Simulation summary

DFT (PBEsol) gives BeLi2Si in F-43m, cubic (remark: doubtful) a static permittivity of 23.
DFT (PBEsol) gives Mg4GeSe5 in I4/m (+1.5% biaxial strain in the (001) plane) (remark: doubtful: two programs disagree under PBEsol) a static permittivity of 58.
DFT (r2SCAN) predicts that SbNbO4 in P21/c, monoclinic has a static permittivity of 29.
DFT (PBEsol) gives Zn2CdCaS4 in Amm2, orthorhombic (-0.75% uniaxial strain along [100]) a static permittivity of 9.
DFT (r2SCAN) predicts that zinc-blende aluminum phosphide in F-43m, cubic (+3.6% uniaxial strain along [111], other dimensions held) has a static permittivity of 10. In the lab, unstrained AlP (zincblende, F-43m) shows a static permittivity of 9.8.
r2SCAN+D3(BJ) predicts that magnesium selenide in P42/mnm, tetragonal (+0.8% biaxial strain in the (100) plane) has a static permittivity of 7.
DFT (PBEsol) predicts that Zn7S6Se in R3m, rhombohedral has a static permittivity of 9.
DFT (r2SCAN) predicts that Al6InP7 in R3m, rhombohedral has a static permittivity of 10.
DFT (r2SCAN) predicts that ZrSrTeO6 in P312, trigonal has a static permittivity of 11.
DFT (r2SCAN) gives Zn2AlGaP2O2 in Pc a static permittivity of 12.
DFT (PBEsol) gives SnHgK2Se4 in I-42m, tetragonal a static permittivity of 12.
DFT (PBEsol) gives ordered InAl0.5Ga0.5BN3 in P1, triclinic a static permittivity of 12.
DFT (PBEsol) predicts that Li2KF3 in Immm, orthorhombic has a static permittivity of 7.
DFT (PBEsol) predicts that Mg3CdO4 in R-3m has a static permittivity of 13.
DFT (PBEsol) gives AlKGeO4 in I-4, tetragonal (on the lattice of KAlSiO4) a static permittivity of 6.
DFT (PBEsol) predicts that YC3O6H3 in R3m has a static permittivity of 8.
DFT (PBEsol) gives GePbN2O in Cm, monoclinic (remark: doubtful) a static permittivity of 14.
r2SCAN+D3(BJ)-ATM gives CuNbO3 in C2/m (remark: doubtful) a static permittivity of 19.
DFT (PBEsol) gives InLaF6 in Fm-3m, cubic a static permittivity of 6.
DFT (PBEsol) gives ordered YAl0.5Ga0.5WO6 in P-3, trigonal (on the lattice of Sc2AlGaW2O12) a static permittivity of 17.
DFT (r2SCAN) predicts that MgLi2GeTe4 in I-4, tetragonal (+2% biaxial strain in the (001) plane, other dimensions held) has a static permittivity of 9.
DFT (PBEsol) predicts that Rb3RhH6 in Fm-3m (-2.4% uniaxial strain along [110]) has a static permittivity of 8.
DFT (PBEsol) gives half-Heusler lithium zinc arsenide in F-43m, cubic (at 1.5 GPa) (remark: doubtful) a static permittivity of 17. As measured, LiZnAs (zincblende, F-43m) at ambient pressure has a static permittivity of 10.
DFT (PBEsol) predicts that calcium pyrovanadate in P-1, triclinic has a static permittivity of 14.